DFT results

* clean (0001) facet of Ru, inhibitor layer of C6H6 (bound by C6H6 → C6H6*), supercell area of 1.57 nm²: rev-vdW-DF2//r2SCAN+rVV10 (remark: r2SCAN+rVV10 missed its lab check on layers' densities and losses) reaction energy per additional molecule on increasing the coverage from 0 to 0.6 nm⁻² -2.46 eV, reaction energy per additional molecule on increasing the coverage from 0.6 to 1.3 nm⁻² -2.18 eV, reaction energy per additional molecule on increasing the coverage from 1.3 to 1.9 nm⁻² -1.92 eV, reaction energy per additional molecule on increasing the coverage from 1.9 to 2.5 nm⁻² -1.62 eV
* gas-phase reaction Al(CH3)3 → Al(CH2)(CH3) + CH4: transition-state theory on r2SCAN-D4//PBE0-D3(BJ) with Lindemann falloff (remark: the same calculation in ωB97M-V missed its lab check on main-group rates) common logarithm of the gas-phase rate coefficient in s⁻¹ at 300 °C, N₂ pressure 100 Pa -14.6